Task: estimate the DFT-r2SCAN result for a Ga atom (bonded to 4 O; 2.84 Å from the defect) at an O vacancy holding two H (charge 0; as two H on metals; the missing O was bonded to 2 In and 1 Ga; nearest metals Ga at 1.8 Å, In at 2.3 Å, Zn at 2.8 Å, In at 2.9 Å and Zn at 3.5 Å) in a-InGaZnO4 (cooling rate 270 K/ps) (remark: such values missed their lab check; a learned potential made the glass; includes a lasting rearrangement of the glass).
Answer: quadrupole interaction constant C_Q of the ⁷¹Ga nucleus 17.1 MHz and quadrupolar asymmetry 0.67